Calculations on the reaction Cl* + HfCp(NMe2)3 → NMe2* + Hf(C5H5)Cl(NMe2)2 (HfCp(NMe2)3 = (cyclopentadienyl)tris(dimethylamido)hafnium) on alpha-cristobalite SiO2(101) with a surface Cl concentration of 4.9 atoms nm⁻² (10 Pa gas pressure, 1.63 nm² cell) with transition-state theory on ωB97M-V//r2SCAN+rVV10 (remark: r2SCAN+rVV10 missed its lab check on sticking probabilities; a lower path may exist) yield an Arrhenius activation energy for reaction from the adsorbed state (250 °C) of 0.83 eV, a common logarithm of the forward reaction rate coefficient (per second, from the adsorbed state) at 250 °C of 2.5, a common logarithm of the rate coefficient for the reverse process (per second) at 250 °C of -5.5 and a lg of the reactive collision probability at the surface at 250 °C of -9.9.
Calculations on the reaction Mo(CO)6 → Mo(CO)5* + CO* at a full inhibitor layer of aniline (bound by aniline → C6H6N* + ½ H2; 4.5 per nm²) on clean TiN(100) surface (10 Pa gas pressure, 1.78 nm² cell) with transition-state theory on optB88-vdW//r2SCAN+rVV10 (remark: not checked against measurements; from a constrained structure, not a true saddle; the final products' energy is unknown; the inhibitors move aside, over an unknown barrier; with estimated vibrations) yield a log10 of the net rate per site in s⁻¹ at 150 °C, ignoring competing reactions of -47.7, a log10 of the net rate per site in s⁻¹ at 250 °C, ignoring competing reactions of -39.0 and a log10 of the net rate per site in s⁻¹ at 350 °C, ignoring competing reactions of -33.0.